hexagonal Na2AgAuTe2 (11-20) surface [P-6m2, hexagonal], t_film = 9.3 Å by r2SCAN meta-GGA → valence band maximum below the vacuum level 5.45 eV
monoclinic NbV3Mo2Al2 [C2, monoclinic] by GGA-PBEsol → DOS within ~0.4 eV of EF 1.151 states/eV per atom, mixing energy relative to V2MoAl and Nb2MoAl in the Ama2 structure 10.40 meV/atom